Compound & Symmetry & Functional & Mean atoms-in-molecules (AIM) charge on Mg [e] & Mean atoms-in-molecules (AIM) charge on Pd [e] & Mean atoms-in-molecules (AIM) charge on Ag [e] \\
\hline
MgPdAg2 & P4/mmm & r²SCAN & 1.58 & -0.79 & -0.40 \\